## Cd₅Se₂Te₃ in I4̄m2, tetragonal
PBE results
electron effective mass: 0.04 m_e

## cubic lead titanate
r2SCAN+rVV10 results
remark: doubtful
electron effective mass: 0.70 m_e

## Ge3C5 in P-43m
LAK results
electron effective mass: 0.31 m_e

## Li2ZrF6 in P-31m
PBE results
remark: doubtful
electron effective mass: 4.62 m_e

## MgBi₂SnO₆ in Cm, monoclinic
LDA results
electron effective mass: 0.69 m_e

## cubic lanthanum aluminate
r2SCAN results
electron effective mass: 0.55 m_e

## KNaTiO3 in C2/c
PBEsol results
remark: doubtful
electron effective mass: 3.36 m_e

## In2SeS in P-6m2
r2SCAN+D3(BJ) results
electron effective mass: 0.14 m_e

## GeSc₂TiO₆ in R3, rhombohedral, +1% (0001) biaxial strain
PBEsol results
electron effective mass: 2.49 m_e

## α-quartz GeO2 in P3221
PBEsol results
electron effective mass: 0.40 m_e

## Ga₄P₃As in Cm, monoclinic, uniaxial strain ∥ [010]: +1.5%
PBE results
electron effective mass: 0.08 m_e

## PbCdS₂ in P3m1, trigonal, at 1.5 GPa
WC results
electron effective mass: 0.39 m_e

## orthorhombic iron disulfide, -1.5% (001) biaxial strain
PBE results
electron effective mass: 1.48 m_e

## Ga4AlN5 in Cm
PBE results
electron effective mass: 0.18 m_e

## Y2Ga2AlN5 in I-4m2
PBEsol results
electron effective mass: 0.22 m_e

## Al3AsSb2 in P3m1, -2% biaxial strain in the (10-10) plane
PBE results
electron effective mass: 0.12 m_e

## TlGaO₂ in P4mm, tetragonal
r2SCAN results
electron effective mass: 0.26 m_e

## Sc3Al2InN6 in C2/m
PBEsol results
electron effective mass: 0.27 m_e

## ScCa₂BiO₆ in P4/mmm, tetragonal
PBEsol results
remark: doubtful: the gap is so narrow that the bands may be inverted
electron effective mass: 0.26 m_e

## calcium orthogermanate (Ca₂GeO₄) in P6₃mc, hexagonal
PBEsol results
electron effective mass: 0.42 m_e

## BN in P63/mmc, +2.4% biaxial strain in the (0001) plane
rVV10 results
electron effective mass: 0.56 m_e

## Ti₂Pt₂GeSi in R3m, rhombohedral, +1.6% (0001) biaxial strain
PBE results
electron effective mass: 0.58 m_e

## BePbF₄ in Pnma, orthorhombic, at 2 GPa
rev-vdW-DF2 results
electron effective mass: 0.77 m_e

## AlB2N2As in Cm
PBEsol results
electron effective mass: 0.47 m_e